DFT results

* V2MoTi intermetallic (No. 71): DFT-LDA near-Fermi-level density of states (DOS, window half-width ≈ 0.4 eV) 1.639 states/eV per atom